Computed values

a learned potential, on a structure that it relaxed and DFT didn't predicts that In2Sc5Si [#140] (partner: Al(001), face: (0 0 1)) has a ML force field W_adh for the interface with Al(001) (MLFF-optimised structure, not re-optimised by DFT) of 2.33 J m⁻² and a wetting ratio Wad/2γ with Al(001) (ML potential at its own optimized geometry, not DFT-optimized) of 0.994.